Simulation summary

rev-vdW-DF2 predicts that the reaction CH3NC(CH3)(O)NCH3* → Me-amd* + O* on Ru(0001) (Me-amd: N,N'-dimethylacetamidinate) (remark: this method missed its lab check) has an activation barrier from the adsorbed reactant of 0.40 eV. rev-vdW-DF2 predicts that the reaction HfCl3* → HfCl2* + Cl* on Hf/N-terminated HfN(100) (remark: this method missed its lab check; the program warned about an electronic state) has an activation barrier from the adsorbed reactant of 0.38 eV. optB88-vdW//rev-vdW-DF2 predicts that the reaction Mo((CH3)3CN)2(N(CH3)2)2* → Mo((CH3)3CN)2(N(CH3)2)* + N(CH3)2* on Si-terminated hexagonal MoSi2(10-11) (remark: the same calculation in rev-vdW-DF2 missed its lab check) has an activation barrier from the adsorbed reactant of 0.08 eV and an energy of the transition state relative to the gas-phase reactant of -2.33 eV. rev-vdW-DF2 predicts that the dissociation of Ta((CH₃)₃CNH)(NH₃)* into Ta(NH₃)* and (CH₃)₃CNH* on N-terminated ε-TaN(101̄1) (remark: this method missed its lab check) has an activation barrier from the adsorbed reactant of 0.93 eV. optB88-vdW//rev-vdW-DF2 predicts that scission of surface-bound CCCC into surface-bound CCC and a carbon adatom on the Al termination of RuAl(100) (remark: the same calculation in rev-vdW-DF2 missed its lab check) has an activation barrier from the adsorbed reactant of 1.91 eV. optB88-vdW//rev-vdW-DF2 predicts that the reaction CHCHCHCHCH* → CHCHCCHCH* + H* on Al-terminated θ-CuAl2(001) (remark: the same calculation in rev-vdW-DF2 missed its lab check) has an activation barrier from the adsorbed reactant of 1.08 eV. optB88-vdW//rev-vdW-DF2 predicts that the reaction NiCp2* → Ni(cyclo[CCHCHCHCH])(Cp)* + H* on Ni(111) (remark: the same calculation in rev-vdW-DF2 missed its lab check) has an activation barrier from the adsorbed reactant of 0.93 eV and an energy of the transition state relative to the gas-phase reactant of -0.71 eV. rev-vdW-DF2 predicts that SiF₂CH₃* → CH₃* + SiF₂* on Ir(111) (remark: this method missed its lab check) has an activation barrier from the adsorbed reactant of 0.40 eV. rev-vdW-DF2 gives the reaction NHNH* → NHN* + H* on Mo/N-terminated β-Mo2N(001) (remark: this method missed its lab check) an activation barrier from the adsorbed reactant of 1.09 eV and an energy of the transition state relative to the gas-phase reactant of -2.53 eV. rev-vdW-DF2 gives surface decomposition of CH₃CH(CH₂)CH₃* to CH₃C(CH₂)CH₃* + H* on the Al termination of Al₃Ta(110) (remark: this method missed its lab check) an activation barrier from the adsorbed reactant of 0.95 eV. r²SCAN+rVV10//rev-vdW-DF2 predicts that the reaction Ni(iPr-amd)* → Ni(CH3CH(CH2)NC(CH3)NCH(CH3)CH3)* + H* on Al/Ni-terminated NiAl(110) (iPr-amd: N,N'-diisopropylacetamidinate) (remark: the same calculation in rev-vdW-DF2 missed its lab check; the barrier may be too low, as DFT didn't follow the whole path) has an activation barrier from the adsorbed reactant of 0.74 eV. optB88-vdW//rev-vdW-DF2 predicts that the reaction CH3CCHCCH2* → CH3CCHCCH* + H* on Al/Ir-terminated IrAl(110) (remark: the same calculation in rev-vdW-DF2 missed its lab check) has an activation barrier from the adsorbed reactant of 0.51 eV. rev-vdW-DF2 gives the reaction MoCl5* → MoCl4* + Cl* on Mo(110) precovered with 6.2 O per nm² (1.12 nm² cell) (remark: this method missed its lab check on clean surfaces' barriers; the layer rearranges into a higher form than its reference, and a lower one may exist; it may split as it lands; the saddle has no imaginary mode on a rigid slab) an activation barrier from the adsorbed reactant of 0.05 eV. rev-vdW-DF2 gives the elementary step SiCl₃CH₃* → SiCl₂CH₃* + Cl* on the Si-terminated (011) surface of MnP-type RhSi (axes b < a < c) (remark: this method missed its lab check) an activation barrier from the adsorbed reactant of 1.07 eV and an energy of the transition state relative to the gas-phase reactant of 0.59 eV. RPBE//rev-vdW-DF2 predicts that the Ir(CH₂CHCH₂)₃* → Ir(CH₂CHCH₂)₂(CH₂CCH₂)* + H* step on the Si-terminated IrSi(011) slab (axes b < a < c) has an activation barrier from the adsorbed reactant of 1.34 eV and an energy of the transition state relative to the gas-phase reactant of 0.67 eV. rev-vdW-DF2 predicts that CpH(ads) → Cp(ads) + H(ads) on Si-terminated CoSi₂(111) (remark: this method missed its lab check) has an activation barrier from the adsorbed reactant of 1.00 eV and an energy of the transition state relative to the gas-phase reactant of -0.07 eV. r²SCAN+rVV10//rev-vdW-DF2 gives surface decomposition of CH₃CH₂CH₂CH₃* to CH₃CH₂CH₂CH₂* + H* on the Al termination of Al₃Ti(110) (remark: the same calculation in rev-vdW-DF2 missed its lab check) an activation barrier from the adsorbed reactant of 1.68 eV and an energy of the transition state relative to the gas-phase reactant of 1.35 eV. rev-vdW-DF2 gives the decomposition of adsorbed SiCl₂N(C(CH₃)(NCH₃))(CH₃) to adsorbed N,N'-dimethylacetamidinate and adsorbed SiCl₂ over the Co/Si-terminated (100) surface of CoSi (Me-amd: N,N'-dimethylacetamidinate) (remark: this method missed its lab check) an activation barrier from the adsorbed reactant of 0.54 eV. RPBE//rev-vdW-DF2 gives the dissociation of adsorbed RuCl₂(CO) into adsorbed RuCl(CO) and adsorbed Cl on the Ru/Si-terminated (110) surface of CsCl-type RuSi (remark: the saddle has no imaginary mode on a rigid slab) an activation barrier from the adsorbed reactant of 0.28 eV. optB88-vdW//rev-vdW-DF2 predicts that AlFI₃* → AlI₃* + F* on Al/Rh-terminated RhAl(110) (remark: the same calculation in rev-vdW-DF2 missed its lab check; an adsorbate has partly split; only an estimate, as no saddle converged; further bonds break past the saddle) has an activation barrier from the adsorbed reactant of 1.32 eV. r²SCAN+rVV10//rev-vdW-DF2 predicts that C₂H₅* → CH₃CH* + H* on Ni/Si-terminated NiSi(111) (remark: the same calculation in rev-vdW-DF2 missed its lab check; the barrier may be too low, as DFT didn't follow the whole path) has an activation barrier from the adsorbed reactant of 1.38 eV. optB88-vdW//rev-vdW-DF2 predicts that Al–amidinate bond cleavage in Al(CH₃CH(CH₂)CH₃)(Me-amd)* yielding Al(CH₃CH(CH₂)CH₃)* + Me-amd* on Al₃Sc(111) with Al/Sc termination (Me-amd: N,N'-dimethylacetamidinate) (remark: the same calculation in rev-vdW-DF2 missed its lab check; DFT didn't follow the whole path) has an activation barrier from the adsorbed reactant of 0.40 eV. rev-vdW-DF2 gives the reaction RhCp(CO)2* → Rh(CO)2* + (Cp)* on Rh(111) precovered with 3.8 NH per nm² (cell cross-section 1.57 nm^2) (remark: this method missed its lab check on clean surfaces' barriers; DFT didn't follow the whole path) an activation barrier from the adsorbed reactant of 0.48 eV and an energy of the transition state relative to the gas-phase reactant of -2.40 eV. rev-vdW-DF2 predicts that the reaction CN* → C* + N* on Si-terminated Mo₅Si₃(110) (remark: this method missed its lab check) has an activation barrier from the adsorbed reactant of 2.01 eV.